{"compound": "Sr2HfO4", "space_group": "Pbam", "method": "DFT-HSE06", "remark": "without LO-TO splitting", "highest zone-center phonon frequency [cm-1]": 647}
{"compound": "distrontium copper trioxide", "space_group": "Immm, No. 71", "system": "-1% equibiaxial strain in (010)", "method": "DFT-HSE06", "remark": "without LO-TO splitting", "highest zone-center phonon frequency [cm-1]": 504}
{"compound": "ZnZrTa", "space_group": "Cmme, No. 67", "method": "DFT-PBEsol", "remark": "without LO-TO splitting", "highest zone-center phonon frequency [cm-1]": 199}
{"compound": "niobium(II) oxide", "space_group": "Pm-3m, No. 221", "system": "+3% equibiaxial strain in (110)", "method": "DFT-PBEsol", "remark": "without LO-TO splitting", "highest zone-center phonon frequency [cm-1]": 483}
{"compound": "TiNbGe", "space_group": "Pmm2, No. 25", "method": "SevenNet-0 (machine-learned potential)", "remark": "without LO-TO splitting", "highest zone-center phonon frequency [cm-1]": 278}
{"compound": "Mg2NbPd3", "space_group": "P4/mmm, No. 123", "system": "+2% equibiaxial strain in (100)", "method": "MACE-MPA-0 (machine-learned potential)", "remark": "without LO-TO splitting", "highest zone-center phonon frequency [cm-1]": 252}
{"compound": "TiTa2Nb3", "space_group": "P4/mmm, No. 123", "system": "-3% [110] uniaxial strain", "method": "DFT-r2SCAN", "remark": "without LO-TO splitting", "highest zone-center phonon frequency [cm-1]": 216}
{"compound": "Sc2GeTe", "space_group": "P63/mmc, No. 194", "method": "PET-OMat-S (machine-learned potential)", "remark": "without LO-TO splitting", "highest zone-center phonon frequency [cm-1]": 259}
{"compound": "LaCo2B2", "space_group": "I4/mmm", "system": "-1% biaxial strain in the (001) plane", "method": "DFT-HSE06", "remark": "without LO-TO splitting", "highest zone-center phonon frequency [cm-1]": 630}
{"compound": "L12 ZrPt3", "space_group": "Pm-3m, No. 221", "method": "DFT-HSE06", "remark": "without LO-TO splitting", "highest zone-center phonon frequency [cm-1]": 172}
{"compound": "Na3VO4", "space_group": "I-42m", "method": "DFT-PBEsol", "remark": "without LO-TO splitting", "highest zone-center phonon frequency [cm-1]": 822}
{"compound": "Ge2STe", "space_group": "Pmn21, No. 31", "method": "DFT (LDA)", "remark": "without LO-TO splitting", "highest zone-center phonon frequency [cm-1]": 277}
{"compound": "V7Cr", "space_group": "I4/mmm", "system": "+3% biaxial strain in the (001) plane, other dimensions held", "method": "DFT-r2SCAN", "remark": "without LO-TO splitting", "highest zone-center phonon frequency [cm-1]": 261}
{"compound": "FrInO2", "space_group": "I-42d, No. 122", "system": "ε = +2% along [100], all other strain components zero", "method": "DFT-r2SCAN", "remark": "without LO-TO splitting", "highest zone-center phonon frequency [cm-1]": 678}
{"compound": "TeBr3", "space_group": "Cm", "method": "rVV10", "remark": "without LO-TO splitting", "highest zone-center phonon frequency [cm-1]": 207}
{"compound": "MgZn3S2Se2", "space_group": "R3m, No. 160", "system": "-0.5% [0001] uniaxial strain", "method": "DFT-r2SCAN", "remark": "without LO-TO splitting", "highest zone-center phonon frequency [cm-1]": 383}
{"compound": "Ga2Al3Se8", "space_group": "C2/m, No. 12", "method": "DFT-PBEsol", "remark": "without LO-TO splitting", "highest zone-center phonon frequency [cm-1]": 337}
{"compound": "Sn3SiGe4", "space_group": "Cm", "system": "-3% uniaxial strain along [001]", "method": "DFT-r2SCAN", "remark": "without LO-TO splitting", "highest zone-center phonon frequency [cm-1]": 346}
{"compound": "Zr3NiAgCuAl3", "space_group": "P-6, No. 174", "method": "EAM (force field)", "remark": "without LO-TO splitting", "highest zone-center phonon frequency [cm-1]": 325}
{"compound": "SrYAl4", "space_group": "F-43m, No. 216", "method": "DFT-PBEsol", "remark": "without LO-TO splitting", "highest zone-center phonon frequency [cm-1]": 355}
{"compound": "Ti3Si", "space_group": "I4/mmm, No. 139", "method": "PET-OMat-S (machine-learned potential)", "remark": "without LO-TO splitting", "highest zone-center phonon frequency [cm-1]": 310}
{"compound": "Cu2Bi2O2SSe", "space_group": "P4mm, No. 99", "method": "rVV10", "remark": "without LO-TO splitting", "highest zone-center phonon frequency [cm-1]": 409}
{"compound": "GaAl2As2Sb", "space_group": "I-4m2, No. 119", "system": "pressure: 1.5 GPa", "method": "DFT-PBEsol", "remark": "without LO-TO splitting", "highest zone-center phonon frequency [cm-1]": 373}
{"compound": "half-Heusler ZrPtSn", "system": "-3% [001] uniaxial strain", "method": "PET-OMAD-S (machine-learned potential)", "remark": "without LO-TO splitting", "highest zone-center phonon frequency [cm-1]": 206}
{"compound": "Sr2Hf3S8", "space_group": "C2/m, No. 12", "system": "pressure: 6 GPa", "method": "DFT-PBEsol", "remark": "without LO-TO splitting", "highest zone-center phonon frequency [cm-1]": 381}
{"compound": "K2PbSTe", "space_group": "P21/m, No. 11", "system": "under +1.2% shear between [100] and [010]", "method": "DFT-r2SCAN", "remark": "without LO-TO splitting", "highest zone-center phonon frequency [cm-1]": 290}
{"compound": "titanium disulphide", "space_group": "P42/mnm, No. 136", "method": "GFN1-xTB (tight binding)", "remark": "doubtful: it relaxed to a cell whose proportions differ from the given one's by over 8%; without LO-TO splitting", "highest zone-center phonon frequency [cm-1]": 376}
{"compound": "KNaLiVTe4", "space_group": "I-4, No. 82", "method": "PET-MAD-S 1.6+D3(BJ) (machine-learned potential)", "remark": "without LO-TO splitting", "highest zone-center phonon frequency [cm-1]": 322}
{"compound": "Pb3Sn2S4Se", "space_group": "R3m, No. 160", "method": "PET-OMAD-S (machine-learned potential)", "remark": "without LO-TO splitting", "highest zone-center phonon frequency [cm-1]": 224}
{"compound": "MgCdZn2S4", "space_group": "R3m, No. 160", "method": "DFT (LDA)", "remark": "without LO-TO splitting", "highest zone-center phonon frequency [cm-1]": 398}
{"compound": "V5Mo", "space_group": "C2/m, No. 12", "method": "PET-OMat-S (machine-learned potential)", "remark": "without LO-TO splitting", "highest zone-center phonon frequency [cm-1]": 252}
{"compound": "Re5Ga", "space_group": "Cmmm, No. 65", "system": "-3% equibiaxial strain in (100)", "method": "DFT-PBEsol", "remark": "without LO-TO splitting", "highest zone-center phonon frequency [cm-1]": 239}